PBE0-D3(BJ) predicts that gaseous CrBr4 has a central-atom-to-ligand Cr-Br distance of 2.248 angstrom, an IAO charge on the central Cr of 1.07 e and a q_Bader(Cr), central atom of 1.51 e.